{"compound": "bare amorphous InGaZnO4", "system": "surface Zn atom (bonded to 3 O, and to Cl of the adsorbate; 1.7 Å below the adsorbate-free surface's top heavy atom) beside intact adsorbed Si2Cl6, coverage 0.86 per nm²", "method": "HSE06 ΔSCF on r2SCAN+rVV10 geometries", "remark": "its lab check passed, but had no case like this; one small patch, and a learned potential made the glass; its calibration, in a metal, may not carry over; at best metastable, as a reacted form is lower", "binding energy Eb of the zinc 2p3/2 level with respect to the vacuum level of the surface without adsorbates (calibrated to one measured line) [eV]": 1027.78}